Simulation summary

When V_O with added S near the a-SiO<sub>2</sub>/a-InGaZnO<sub>4</sub> interface (3.3 Å deep in a-InGaZnO<sub>4</sub>, measured from interface 1) is calculated with DFT-r2SCAN (remark: one site in one model; includes a wider rearrangement of the stack; a lower structure may be missing; the passivant doesn't stay bonded at the defect; an unsure charge correction; not checked against measurements), the energy of the passivation reaction exchanging atoms with orthorhombic S<sub>8</sub> (negative if exothermic), Fermi energy at mid-gap of amorphous InGaZnO<sub>4</sub> is -2.81 eV and the passivation energy by reaction with H<sub>2</sub>S and release of H<sub>2</sub>, negative if exothermic, Fermi level at midgap of amorphous InGaZnO<sub>4</sub> is -2.53 eV.
We ran BEEF-vdW on rescaled rev-vdW-DF2 geometries on O out-diffusion at the Rh(111) surface (surface coverage of 14.2 O atoms per nm², 8 per supercell, most weakly adsorbed atom going from its most favorable site no deeper than 2.15 Å to its most favorable surface site, the rest left on the surface) (remark: not checked against measurements; the saddle leads to a state with a displaced host atom) and found that its overall activation energy (no ZPE) is 1.04 eV.
When the bimolecular gas-phase exchange Ti(CH<sub>3</sub>)Cl<sub>3</sub> + SiH(CH<sub>3</sub>)<sub>3</sub> → TiH(CH<sub>3</sub>)Cl<sub>2</sub> + SiCl(CH<sub>3</sub>)<sub>3</sub> is calculated with r²SCAN-D4//ωB97X-D3(BJ) (remark: not checked against measurements), the enthalpy barrier at 298 K with respect to the free reactants on the singlet potential energy surface is 96.3 kJ/mol.
When SiH<sub>3</sub>N(CH<sub>3</sub>)<sub>2</sub> adsorbed on the Ru/Si-terminated (110) facet of RuSi with CsCl-type structure at an O precoverage of 12.3 per nm² (lateral cell area: 0.97 nm²) is calculated with rev-vdW-DF2 (remark: the surface itself rearranges; the layer rearranges into a lower form than its reference; an adsorbed state may be short-lived; it may split as it lands; the search may have missed a lower arrangement of the layer; may include a further rebuilding of the surface), the longest C–N bond in the adsorbed species is 1.45 Å, the N-Si bond length of the adsorbed species is 1.74 Å and the longest Si–H bond in the adsorbed species is 1.50 Å.
We ran DFT-r2SCAN on a Zn atom (with a share of the trapped electrons; neighbours O at 2.02, 2.03 and 2.24 Å; nearest metal Zn at 2.45 Å; 3.75 Å from the defect) at interstitial H (charge -1; as a hydroxyl; nearest metals Ga at 2.4 Å, Zn at 2.6 Å, Zn at 2.7 Å, Zn at 2.8 Å and Zn at 2.8 Å) in amorphous Ga-Zn mixed oxide with a molar Ga-to-Zn ratio of 1:5 (remark: such values missed their lab check; a learned potential made the glass; metals trap two of the electrons, and in HSE06 such forms are almost never as stable as charge +1; includes a lasting rearrangement of the glass) and found that its zinc-67 quadrupolar coupling C_Q is 21.4 MHz and its η<sub>Q</sub> is 0.53.
When the reaction Si-O + HCl → Si-Cl + H-O of one molecule with one Si-O bond in amorphous SiO_x network with stoichiometry x = 1.75 (represented by Si<sub>40</sub>O<sub>70</sub>) (single bond of length 1.65 Å chosen for a low saddle-point energy, nearest neighbours 3 O and 1 Si for the attacked Si and 2 Si for the leaving O, angle at the latter 135°) is calculated with r²SCAN+rVV10 (remark: the glass is a bond-switching model), the zero-point shift in the energy of the molecular precursor state at the bond (free gas and empty glass as reference) is 0.06 eV and the change in zero-point energy on reaction (from the free molecule and the empty glass) is 0.15 eV.
When zinc blende GaN co-doped with 4.17% Sr and 4.17% Zr on the cation sites (no applied stress, one SQS realization with cell contents Ga<sub>44</sub>Sr<sub>2</sub>Zr<sub>2</sub>N<sub>48</sub>) is calculated with DFT-r2SCAN (remark: the same calculation in HSE06 missed its lab check), the theoretical band gap E<sub>g</sub> (counting any defect levels) is 1.44 eV.
When an O atom (bonded to 3 In and 1 Zn at 2.05 to 2.25 Å) in amorphous In-Ga-Zn oxide (In:Ga:Zn = 4:1:1) (defect-free, quenched sample 6) is calculated with HSE06 on r²SCAN geometries (remark: such values missed their lab check; a learned potential made the glass), the nuclear quadrupole coupling constant C_Q of ¹⁷O is 3.19 MHz.
When the loss of one H atom from adsorbed CH<sub>2</sub>CC to the Si/Ti-terminated Ti<sub>5</sub>Si<sub>3</sub>(0001) surface, leaving CHCC* and H* is calculated with optB88-vdW//rev-vdW-DF2 (remark: not checked against measurements; the program warned about an electronic state), the reaction energy relative to isolated adsorbed species, without coadsorbate interactions is -1.12 eV.
We ran ωB97M-V//ωB97X-D3(BJ) on the gas-phase dissociation IrCp(vtms)(CO)⁻ → Ir(vtms)(CO) + Cp⁻ (vtms: vinyltrimethylsilane) (remark: not checked against measurements; the ion is at best metastable; a dipole-bound anion wouldn't show in this basis) and found that its ΔE<sub>diss</sub>(0 K) is 2.14 eV.
We ran ωB97M-V/SMD//B3LYP-D4 with no outer waters on [TiO(C<sub>5</sub>H<sub>7</sub>O<sub>2</sub>)<sub>2</sub>(H<sub>2</sub>O)]⁰(aq) (distorted octahedral, singlet, ligand bound by 4 carbonyl O; ligand, in any protonation state: acetylacetonate) and found that its IAO charge on Ti is 1.39 e, its mean intrinsic atomic orbital charge per acetylacetonate ligand is -0.37 e, its IAO partial charge on the oxo oxygen is -0.69 e, its IAO fragment charge of coordinated H2O is 0.05 e and its maximum hydrogen IAO charge is 0.414 e.
We ran r²SCAN+rVV10 on a neutral S atom on Si's site in clean Si(111)-2×2 with adatoms (1.54 nm² cell) (remark: includes a rearrangement of the surface) and found that its mean length of the S atom's bonds to the host (in the top atomic layer (a site that bears an adatom)) is 2.32 Å, its mean host–S bond length for substitutional S at a threefold site in the top atomic layer is 2.30 Å, its average bond distance ⟨r⟩ to the surrounding host atoms for S in the second atomic plane is 2.33 Å, its average sulfur–host bond length (sulfur in the third atomic layer) is 2.37 Å and its average S–host bond length for S in the sixth atomic layer is 2.31 Å.
We ran HSE06 on r²SCAN geometries on an O atom (bonded to 4 Zn; 3.23 Å from the defect) at an O vacancy (charge +2; the missing O was bonded to 2 In and 2 Zn; nearest metals In at 2.4 Å, In at 2.5 Å, Zn at 2.6 Å, Zn at 2.6 Å and Zn at 3.4 Å) in amorphous In-Zn mixed oxide with a molar In-to-Zn ratio of 1:5 (remark: such values missed their lab check; a learned potential made the glass) and found that its nuclear quadrupole coupling constant C_Q of ¹⁷O is 2.47 MHz.
We ran DFT-r2SCAN on a Ga atom (bonded to 4 O; to 5 O without the defect; 3.25 Å from the defect) at an O vacancy holding one H (charge +1; as H on metal; the missing O was bonded to 2 In, 1 Ga and 1 Zn; nearest metals In at 2.0 Å, Zn at 2.1 Å, In at 2.4 Å, Ga at 3.0 Å and Ga at 3.3 Å) in non-crystalline In–Ga–Zn oxide with [In]:[Ga]:[Zn] = 1:3:2 (remark: such values missed their lab check; a learned potential made the glass) and found that its ⁷¹Ga quadrupole coupling constant (C_Q) is 11.7 MHz and its η<sub>Q</sub> is 0.42.
We ran HSE06 on r²SCAN geometries on Si-site W at the Si-core 90° partial (Shockley type, basal plane) in SiC (silicon carbide) [P6<sub>3</sub>mc] (4H polytype, Burgers vector 1/3⟨1-100⟩, line along ⟨11-20⟩, glide plane (0001), core structure: glide set, with the single-period reconstruction, one defect per 12.3 Å of line) (remark: the same calculation in r2SCAN missed its lab check in Si) and found that its defect–dislocation binding energy at midgap E<sub>F</sub>, q = 0 at the core and q = +1 in the bulk, positive for attraction is 1.02 eV, its binding energy to the dislocation in charge state +1 (positive = attractive) is 1.02 eV and its binding energy to the dislocation in charge state 0 (positive = attractive) is 1.14 eV.
We ran rev-vdW-DF2 on an isolated Mn atom adsorbed on the basal plane of single-layer 1T-SnS<sub>2</sub> (not restricted to non-reactive adsorption) (remark: the same calculation in r2SCAN+rVV10 missed its lab check; it reacts with the surface, and a lower structure may well be missing) and found that its adatom adsorption energy vs. free atom, sign chosen so that positive means bound is 3.54 eV.
We ran r²SCAN+rVV10 on strontium and tungsten co-doped ZrO<sub>2</sub>, antipolar orthorhombic phase (Pbca), at 3.12% and 3.12% of cation sites, respectively (no applied stress, one SQS realization with cell contents Zr<sub>30</sub>SrWO<sub>64</sub>) (remark: not checked against measurements) and found that its shortest edge length of the pseudo-cubic unit cell is 5.044 Å, its intermediate pseudocubic lattice constant is 5.096 Å and its long-axis lattice parameter of the pseudocubic cell is 5.265 Å.
When the gas-phase ligand exchange Sn(N(CH3)2)4 + Zn(C2H5)2 → Sn(N(CH3)2)3(C2H5) + Zn(N(CH3)2)(C2H5) is calculated with ωB97M-V//ωB97X-D3(BJ) (remark: not checked against measurements), the Δ<sub>r</sub>H(298 K) is -20.3 kJ/mol, the ΔG of reaction at 100 °C and 1 bar is -30.8 kJ/mol, the ΔG of reaction at 200 °C and 1 bar is -33.4 kJ/mol, the ΔG of reaction at 300 °C and 1 bar is -36.0 kJ/mol and the ΔG of reaction at 400 °C and 1 bar is -38.6 kJ/mol.
When vacancy-mediated platinum diffusion in MoC (molybdenum monocarbide) [P-6m2] (C-substitutional, in a pair with V_C, rich limits at Δμ<sub>i</sub> = 0 or zero vacancy formation energy, whichever is reached first, without other compounds) is calculated with optB86b-vdW on r²SCAN geometries (remark: the same calculation in r2SCAN missed its lab check; an upper bound; diffusion in real samples may be far faster), the Mo-rich activation energy for diffusion via equilibrium vacancies is 3.78 eV and the C-rich activation energy for diffusion via equilibrium vacancies is 4.23 eV.
We ran PBEsol on HSE06 geometries on an aluminum–beryllium defect pair (Al<sub>B</sub>–Be<sub>B</sub>) in h-boron nitride (at the measured lattice, charge 0, spin 1/2, about C1 symmetry, nucleus: B with 3 N at 1.41 to 1.44 Å, 1.41 Å from the atom with the most spin) and found that its isotropic component of the boron-11 hyperfine interaction is -16.0 MHz, its dipolar hyperfine coupling T of ¹¹B (A∥ = a<sub>iso</sub> + 2T) is 2.67 MHz, its boron-11 quadrupole coupling constant (QCC) is 3.56 MHz and its spin density integrated over the atom's Voronoi cell is 0.004 electrons.
We ran RPBE on a single Cu atom adsorbed at a close-packed step of Au(100) (remark: the same calculation in r2SCAN+rVV10 missed its lab check on metal adatoms) and found that its adsorption energy at the base of the step, with respect to an isolated atom (negative means binding) is -2.706 eV.
When CH<sub>3</sub>I_ads → CH<sub>3</sub>_ads + I_ads on silicon-terminated Mo<sub>5</sub>Si<sub>3</sub>(110) is calculated with r²SCAN+rVV10//rev-vdW-DF2 (remark: the same calculation in rev-vdW-DF2 missed its lab check), the activation barrier relative to the adsorbed reactant is 0.68 eV and the E<sub>TS</sub> − E(gas-phase reactant) is -0.32 eV.
When the O atom (of those within 4 Å) whose 1s level changes most at an O vacancy holding two H (charge 0) in amorphous In-Ga oxide (In:Ga = 1:5) is calculated with HSE06 ΔSCF on r²SCAN geometries (remark: not checked against measurements; a learned potential made the glass; some sites include a lasting rearrangement of the glass), the average O 1s binding energy shift of 8 sites with respect to the O average in the defect-free film is -0.24 eV, the O 1s core-level binding energy shift relative to the O average in the defect-free film (minimum over 8 sites) is -0.71 eV, the O 1s core-level shift (CLS) from the mean O 1s BE of the defect-free film, maximum across 8 sites is 0.57 eV and the site-to-site variation (1σ) in the O 1s core-level shift across 8 sites is 0.45 eV.
We ran optB88-vdW on rev-vdW-DF2 geometries on an ordered monolayer of the alkyne C8H6 (R-C≡CH → RCC* + ½ H2, R = phenyl) on clean Pt(111) single-crystal surface (molecular coverage 3.75 nm⁻², 1 per periodic cell) (remark: this kind of calculation missed its lab check; such changes were mostly too negative; noisy by about 0.05 eV) and found that its ΔWF upon coating is -2.40 eV.